Calculated properties

Q: What does r²SCAN with a full core hole give for an O atom (neighbours Zn at 1.90 Å (which has 4 O), In at 2.09 Å (6 O), In at 2.15 Å (7 O)) in amorphous In-Ga-Zn-O (In:Ga:Zn = 2:1:1) (defect-free, quenched sample 2, 1 eV broadening, energy scale calibrated to ZnO's measured peak) (remark: such values missed their lab check; a learned potential made the glass)?
A: The onset of the O K-edge absorption (where the cross-section reaches 0.25 Mb) is 531.58 eV, the centroid of the O K-edge absorption (over 528 to 548 eV) is 538.38 eV, the peak energy of the O K-edge absorption (1st of 4 peaks) is 533.1 eV, the peak energy of the O K-edge absorption (2nd of 4 peaks) is 537.6 eV, the peak energy of the O K-edge absorption (3rd of 4 peaks) is 543.8 eV and the peak energy of the O K-edge absorption (4th of 4 peaks) is 546.3 eV.

Task: estimate the LDA result for Bi-doped polar orthorhombic ZrO$_{2}$ (Pca2₁) with Bi on 12.5% of cation sites and charge-compensating vacancies on 3.12% of O sites (stress-free, one quasi-random Zr28Bi4O62 cell, uniform polarization reversal with oxygen crossing the cation planes, through Pbcm) (remark: not checked against measurements).
Answer: switching barrier 138.0 meV per formula unit, energy of the reversed state relative to the start, with the dopants left in place 21.3 meV per formula unit and spontaneous polarization (half the charge switched along c) 70.0 μC/cm²

Q: What does ωB97M-V//r²SCAN+rVV10 give for the reaction Li(NMe2)* → Li vacancy + Li(NMe2)(g) at a top Li atom (originally bonded to 5 F) on LiF(100) (1.18 nm² cell) (remark: not checked against measurements)?
A: The desorption energy of the etch product is 2.86 eV.

Task: estimate the rev-vdW-DF2 result for surface-bound CHNCH on silicon-terminated CoSi$_{2}$(111).
Answer: shortest bond from adsorbate C to surface Si 1.91 Å, shortest bond from adsorbate C to surface Co 2.10 Å, C-H bond length within the adsorbate 1.10 Å and longest C-N bond length within the adsorbate 1.37 Å

Task: estimate the r²SCAN + spin-orbit coupling + Boltzmann transport with a constant mean free path result for orthorhombic SrNiIn$_{4}$ (space group #63) (r2SCAN structure, axes a < c < b) (remark: not checked against measurements).
Answer: transverse orbital magnetoresistance Δρ/ρ (averaged over three axes, with field times mean free path at 100 T nm) 4.5 %, transverse orbital magnetoresistance Δρ/ρ (averaged over three axes, with field times mean free path at 1000 T nm) 87 %, longitudinal orbital magnetoresistance Δρ/ρ (averaged over three axes, with field times mean free path at 100 T nm) 1.4 % and longitudinal orbital magnetoresistance Δρ/ρ (averaged over three axes, with field times mean free path at 1000 T nm) 20 %

Task: estimate the rev-vdW-DF2 result for loss of one I atom from adsorbed SiI$_{2}$N(CH$_{3}$)$_{2}$ to the surface, forming SiIN(CH$_{3}$)$_{2}$* and I*, on Si-terminated Mo$_{3}$Si(110) (remark: the saddle has no imaginary mode on a rigid slab).
Answer: Si-I distance in the transition state (breaking bond) 4.36 Å, net Bader charge on the adsorbate in the transition state -0.34 e and zero-point correction to the forward barrier 0.01 eV

Q: What does r2SCAN give for an In atom (neighbours O at 2.10, 2.11, 2.12, 2.14 and 2.15 Å; nearest metal In at 3.09 Å) in amorphous InGaZnO$_{4}$ with a low mass density of 4.75 g cm⁻³ (defect-free, quenched sample 7) (remark: not checked against measurements; a learned potential made the glass)?
A: The initial-state In 1s binding-energy shift (relative to its element's mean in the defect-free film) is -0.32 eV.

Task: estimate the r²SCAN ΔSCF on r²SCAN+rVV10 geometries result for an N atom (in C2H6N; bonded to 2 C, and to Si of the surface) of reacted Ta(NMe2)5 (split into C8H24N4Ta (on O) and C2H6N (on Si)) on dehydrated amorphous SiO$_{2}$ with strained, exposed Si sites and 1.4 free OH/nm² (coverage 0.69 per nm²) (remark: not checked against measurements; one small patch, and a learned potential made the glass; the surface is metastable, as it has a lower form; other products may be lower).
Answer: core-level N 1s binding-energy shift (relative to N bonded to 2 C and Ta in gaseous Ta(NMe2)5, the mean over its unlike such atoms) 1.63 eV, initial-state part of the N 1s shift (relative to N bonded to 2 C and Ta in gaseous Ta(NMe2)5, the mean over its unlike such atoms) 1.52 eV and final-state (screening) part of the N 1s shift (relative to N bonded to 2 C and Ta in gaseous Ta(NMe2)5, the mean over its unlike such atoms) 0.11 eV

Q: What does r²SCAN on PBEsol geometries give for Cu-site Zn impurity at the edge dislocation (b = 1/2⟨110⟩) in cubic Cu (space group #225) (Burgers vector 1/2⟨110⟩, line along ⟨112⟩, glide plane (111), one defect per 8.7 Å of line) (remark: this method missed its lab check)?
A: The binding energy to the dislocation (positive if they attract) is 0.09 eV.

Q: What does r²SCAN+rVV10 give for wurtzite-structure GaN containing 25 at.% magnesium and 25 at.% silicon relative to total cations (stress-free, one quasi-random Ga24Mg12Si12N48 cell) (remark: not checked against measurements)?
A: The longitudinal sound speed along c at open circuit is 8.78 km/s.

Task: estimate the r2SCAN result for an In atom (bonded to 5 O and 1 H; to 6 O without the defect; 2.22 Å from the defect) at an O vacancy holding one H (charge +1; as H on metal; the missing O was bonded to 3 In and 1 Ga; nearest metals Ga at 1.8 Å, In at 2.2 Å, In at 2.3 Å, In at 2.3 Å and In at 3.4 Å) in amorphous In-Ga-Zn-O (In:Ga:Zn = 5:1:3) (remark: not checked against measurements; a learned potential made the glass; without the cell's charged background, about 0.2 eV higher per unit of positive charge; with the core hole its sign may differ).
Answer: initial-state In 1s binding-energy shift (relative to its element's mean in the defect-free film) 0.28 eV and initial-state In 1s binding-energy shift (relative to the same atom without the defect) 0.35 eV

Q: What does r²SCAN+rVV10 with PBEsol's Born charges and ε∞ give for rutile TiO2 with 1 Zn for Ti and 2 interstitial H in 8 formula units (lowest arrangement found, stress-free, space group Cm, the ideal rutile cell's axes a ≤ b, single domain at 0 K and fixed strain) (remark: this method missed its lab check; undoped rutile TiO2 comes out much too soft)?
A: The mean static permittivity is 58.5, the static permittivity along a is 44.2, the static permittivity along b is 43.4 and the static permittivity along c is 87.9.

Q: What does r²SCAN+rVV10 give for the reaction Si-C + H2 → Si-H + H-C of one molecule with one Si-C bond in organosilicate glass (SiCOH) with 25% of its bridges as Si-CH$_{2}$-Si (Si$_{32}$C$_{16}$O$_{48}$H$_{32}$ model) (at one 1.86 Å bond picked for a low transition state, with the attacked Si bonded to 1 O and 3 C, and the leaving C to 2 H and 2 Si at angles of 99°, 107° and 132° to the bond, before the molecule comes) (remark: the glass is a bond-switching model)?
A: The Bader charge of the attacked Si is 2.91 e and the Bader charge of the leaving C is -1.47 e.

Task: estimate the r2SCAN result for Rh$_\text{i}$ in cubic RhSi (space group #198) (remark: not checked against measurements).
Answer: effective formation energy (stoichiometric crystal at 300 °C) 4.11 eV

Q: What does rev-vdW-DF2//r²SCAN+rVV10 give for the reaction Hf(OtBu)4 → Hf(OtBu)3* + OtBu* (Hf(OtBu)4 = tetrakis(tert-butoxo)hafnium) on monoclinic ZrO$_{2}$($\bar{1}$11), hydroxylated (4.5 bridging OH per nm²) (1.33 nm² cell) (remark: r2SCAN+rVV10 missed its lab check on barriers; a lower path may exist; crowded by its periodic images; includes a rearrangement of the surface; the saddle may be that of another motion)?
A: The activation barrier (from the adsorbed state) is 1.03 eV.

Task: estimate the r²SCAN + one-dimensional multiphonon theory with HSE06 coupling result for Mg$_\text{Si}$ in 4H-SiC (on the quasi-cubic site of Si, net spin 1 μB at charge -1 and 0 μB at charge -2) (remark: from an extrapolated curve; other routes probably dominate; such values missed their lab check badly, and real capture can be far faster).
Answer: direct multiphonon capture cross-section at 300 K (hole capture at charge -2) 5e-16 cm²

Q: What does optB88-vdW//rev-vdW-DF2 give for SiH$_{4}$_ads → SiH$_{3}$_ads + H_ads on silicon-terminated tetragonal MoSi$_{2}$(112) (remark: not checked against measurements)?
A: The reaction energy (each species adsorbed separately) is -1.06 eV.

Q: What does r2SCAN give for H_i in a-In-Zn-O (In:Zn = 5:1) (charge -1, with H bonded to In at 1.87 Å, In at 2.15 Å, and 2.56 Å from the nearest O) (remark: a learned potential made the glass; this method's wavenumbers just missed their lab check)?
A: The highest harmonic wavenumber of H is 1280 cm-1 and the Bader charge of H is -0.42 e.

Task: estimate the HSE06 on r²SCAN geometries result for an In atom (bonded to 6 O at 2.15 to 2.36 Å) in amorphous In-Ga-Zn-O (In:Ga:Zn = 2:2:1) (defect-free, quenched sample 7) (remark: such values missed their lab check, which had only other elements; a learned potential made the glass).
Answer: quadrupole coupling C_Q of ¹¹⁵In 106 MHz

Task: estimate the r²SCAN+rVV10 result for pseudomorphic Ag on Al(110).
Answer: biaxial misfit strain (positive if stretched) (against its own fcc (110)) -2.1 %

Task: estimate the r²SCAN+rVV10 result for a slab model of the tetragonal Hf$_{0.5}$Zr$_{0.5}$O$_{2}$ (112) surface (P42/nmc, free-standing, 8 cation layers) (indexed on a 3.6 × 3.6 × 5.2 Å cell, Hf and Zr in alternate planes, at +1.5% biaxial strain, bare) (remark: this method missed its lab check; it may have no barrier to the lower form; only metastable).
Answer: change from the bulk in the spacing between cation layers 1 and 2 (counted from the surface, mean of both faces) -8.6 %, change from the bulk in the spacing between cation layers 2 and 3 (counted from the surface, mean of both faces) 2.8 %, change from the bulk in the spacing between cation layers 3 and 4 (counted from the surface, mean of both faces) -3.6 % and change from the bulk in the spacing between cation layers 4 and 5 (counted from the surface, mean of both faces) 5.4 %

Q: What does rev-vdW-DF2 give for N,N'-dimethylacetamidinate (Me-amd) dissociation Al(Me-amd)(CH$_{3}$)* → Al(CH$_{3}$)* + Me-amd* on Al/Sc-terminated Al$_{3}$Sc(111) (Me-amd: N,N'-dimethylacetamidinate) (remark: this method puts whole depositions too far uphill)?
A: The reaction energy (each species adsorbed separately) is 0.00 eV.

Q: What does r²SCAN+rVV10 give for the band of the bend of SiH bonded to three Si (4 modes per cell) at the reacting site before the step Si-H* + HfCp(NMe2)3 → Si-Hf(C5H5)(NMe2)2* + HNMe2 on (2×1)-reconstructed Si(100) surface with each dimer atom capped by a single H (1.2 nm² cell)?
A: The harmonic wavenumber (intensity-weighted mean) is 618 cm-1 and the harmonic wavenumber with D in place of H is 458 cm-1.

Task: estimate the PBEsol result for t-phase (P42/nmc) Hf$_{0.5}$Zr$_{0.5}$O$_{2}$ with Gd and Si dopants on 12.5% and 6.25% of the cation sites and compensating vacancies on 3.12% of the O sublattice (stress-free, one quasi-random Hf13Zr13Gd4Si2O62 cell) (remark: not checked against measurements; the tetragonal cell is distorted, and is tetragonal only on average).
Answer: shortest edge of the pseudocubic cell 5.075 Å, middle edge of the pseudocubic cell 5.124 Å and longest edge of the pseudocubic cell 5.140 Å